{"compound": "Ba2AgZn3Al4", "space_group": "P-4m2, tetragonal", "method": "r2SCAN", "bulk modulus B [GPa]": 53}
{"compound": "Y6SbS5", "space_group": "C2/m", "method": "r2SCAN", "bulk modulus B [GPa]": 90}
{"compound": "MgFe(SeO4)2", "space_group": "I-4m2", "method": "r²SCAN+U", "bulk modulus B [GPa]": 94}
{"compound": "LaYNi4Ga2", "space_group": "P-6m2, hexagonal", "method": "r2SCAN", "bulk modulus B [GPa]": 94}
{"compound": "Sc3MgZn8", "space_group": "R3m, rhombohedral", "method": "r2SCAN", "bulk modulus B [GPa]": 87}
{"compound": "Hf6Sn2Si", "space_group": "P-62m, hexagonal", "method": "r2SCAN", "bulk modulus B [GPa]": 129}
{"compound": "SrCo3Si2", "space_group": "P6/mmm, hexagonal", "method": "r2SCAN", "bulk modulus B [GPa]": 145}
{"compound": "BaMg2In2", "space_group": "P4/nmm", "method": "r2SCAN", "bulk modulus B [GPa]": 35}
{"compound": "SrLa2Zn9", "space_group": "R-3m, rhombohedral", "method": "r2SCAN", "bulk modulus B [GPa]": 62}
{"compound": "La2Mg4CoCu", "space_group": "Amm2", "method": "r2SCAN", "bulk modulus B [GPa]": 46}
{"compound": "NdNiGa2", "space_group": "Cmmm, orthorhombic", "method": "r2SCAN", "bulk modulus B [GPa]": 98}
{"compound": "TaVMo2", "space_group": "P4/mmm, tetragonal", "method": "r2SCAN", "bulk modulus B [GPa]": 237}